Computed values

When rutile HfO₂ is calculated with GW (G₀W₀@PBE), the calculated E_g is 5.75 eV. Experiment gives HfO2 (monoclinic, P21/c) a band gap of 5.7 eV.
When C3 Si1 [No. 44] is calculated with GGA-PBEsol, the atomic volume is 8.1 Å^3/atom.